First-principles data

Task: estimate the DFT-r2SCAN result for monoclinic BaSrBiF (barium strontium bismuth fluoride) (space group P2_1/c, no. 14) (spin-restricted).
Answer: theoretical density 5.58 g/cm³ and E_coh 4.08 eV atom⁻¹

Q: What does DFT-r2SCAN give for MnCoSi (space group P-62m)?
A: The E_f is -0.5 eV atom⁻¹.

Q: What does DFT-HSE06 give for orthorhombic LiCdF3 (lithium cadmium fluoride) (space group Pnma, no. 62)?
A: The calculated Eg is 5.5 eV.

Task: estimate the r²SCAN+U result for MnFeF6 (space group P21/c).
Answer: theoretical density 3.61 g/cm³

Q: What does r²SCAN+rVV10 give for rhombohedral RhTeI (space group R3m, no. 160)?
A: The magnetization M is 0.0 Bohr magnetons per atom.

Task: estimate the r²SCAN+U result for rhombohedral CoFe3O6 (cobalt iron oxide) (space group R3, no. 146).
Answer: magnetization M 0.5 Bohr magnetons per atom

Q: What does DFT-HSE06 give for triclinic BaBiF6 (barium bismuth fluoride) (space group P1, no. 1)?
A: The calculated Eg is 2.7 eV.

Task: estimate the DFT-HSE06 result for orthorhombic BaSm2CoO5 (barium samarium cobalt oxide) (space group Immm, no. 71) (remark: 4f moments left out).
Answer: magnetization M 0.0 Bohr magnetons per atom

Task: estimate the DFT-r2SCAN result for hexagonal Li4OsIr intermetallic (space group P6_3/mmc, no. 194).
Answer: E_f 0.0 eV atom⁻¹

Task: estimate the DFT-HSE06 result for CuBO2 delafossite.
Answer: calculated Eg 3.0 eV

Q: What does r²SCAN+rVV10 give for NaSO3F·H2O (space group Cc)?
A: The E_f is -1.6 eV atom⁻¹.

Task: estimate the DFT-r2SCAN result for orthorhombic CaCrO3 (calcium chromium oxide) (space group Pnma, no. 62).
Answer: current spin polarization along the optimal direction 0.0 %, maximum altermagnetic spin splitting 0.00 eV, avg. altermagnetic splitting ΔE_avg 0.000 eV and energy of the lowest non-altermagnetic order relative to the lowest altermagnetic order -0.9 meV per magnetic atom

Q: What does r²SCAN+rVV10 give for monoclinic KBe2F5 (potassium beryllium fluoride) (space group C2, no. 5)?
A: The bulk modulus K is 26 GPa.

Task: estimate the DFT-PBE result for tetragonal YNbF8 (yttrium niobium fluoride) (space group P4_2/mmc, no. 131).
Answer: theoretical density 2.66 g/cm³, decomposition energy ΔEd (compound minus competing phases) 29 meV/atom and E_coh 5.53 eV atom⁻¹

Q: What does DFT-PBEsol give for tetragonal ZrCuSiAs (space group P4/nmm, no. 129)?
A: The theoretical density is 6.81 g/cm³ and the density of states at the Fermi level is 0.16 per eV per atom.

Task: estimate the HSE06 with spin-orbit coupling result for tetragonal Na2RaAs2 (sodium radium arsenide) (space group I4/mmm, no. 139).
Answer: Eg,dir − Eg (HSE06+SOC) 0.12 eV and SOC-induced band gap narrowing (HSE06) 0.01 eV